First-principles data

We ran DFT-PBE on the (11-20) surface of NbP [P-6m2] (8.3 Å film) and found that its average distance from each atom to its closest neighbor is 2.493 Å, its distance between the top and bottom atomic planes of the slab is 6.638 Å and its minimum interatomic distance is 2.451 Å.
When a N-for-O substitution in monoclinic NaNiO2 (12.5% N) is calculated with RPBE, the N(E) within ~0.4 eV of E_F is 0.336 states/eV per atom, the spin polarisation in the vicinity of the Fermi level is 88.39 %, the total magnetization of the cell is 2.991 μB and the largest local spin magnetic moment μ_spin is 0.740 μB.